Calculated properties

HfSSe, free-standing 2D crystal | LDA (remark: doubtful) | electron affinity χ: 5.84 eV
L10 TiRh | PBEsol | bulk modulus B: 210 GPa
Cs2NaNbOBr5 in I4mm | PBEsol+DMFT | highest long-lived on-site d-electron moment in the paramagnetic (PM) phase: 0.966 μ_B | largest instantaneous d-shell moment m_inst: 1.632 μ_B
Ba2InTe4 in P21/m | HSE06 | calculated energy gap: 0.00 eV
Cd3Zn4SSe6 in Cm | PET-MAD-S 1.6 (machine-learned potential) | ΔE_f: -0.82 eV/atom
Mg6S2SeTe3 in P3m1 | PBEsol+D3 | CBM effective mass: 0.22 m₀
CaMgAu4 in F-43m | PBEsol | electronic DOS in a window of about ±0.2 eV centered on the Fermi energy: 0.542 states/eV per atom
Hf2NbSe3Te3 in P3m1, biaxially strained by +2% in the (0001) plane | rev-vdW-DF2 | calculated energy gap: 0.00 eV
W4Pd in Fmmm | SCAN (remark: doubtful: it includes the strain energy of another functional's geometry) | ΔE_f: 0.08 eV/atom
Pt5Co2Sn in I4/mmm | PBEsol | ΔE_f: -0.19 eV/atom
TiTaO4 in P21212 | r²SCAN | theoretical density: 7.228 g/cm3 | mean NN distance: 1.975 Å
CaPdNiGa2 in I-4m2, P = 2.5 GPa | MACE-MPA-0 (machine-learned potential) (remark: doubtful: it relaxed to a cell whose proportions differ from the given one's by over 8%) | volume: 17.8 Å³ per atom
TaNb6WC4 in P3m1 | PBEsol | volume: 13.6 Å³ per atom
Ca2MnSbO6 in C2/m | r2SCAN+rVV10 (remark: not the ground state) | volume: 11.7 Å³ per atom
Sr2CdPd4Sb3 in P-4m2 | AM05 (remark: doubtful: it includes the strain energy of another functional's geometry) | ΔE_f: -0.75 eV/atom
Y6In2N in Fm-3m | PBEsol+SOC (remark: doubtful) | electronic DOS in a window of about ±0.2 eV centered on the Fermi energy: 0.678 states/eV per atom